Calculated properties

Crystal, Space group, Theory, Volume per atom [Å³/atom]
CsBi5S8, No. 12, HSE06 hybrid DFT, 29.6
LaPt, No. 63, r²SCAN+rVV10, 24.9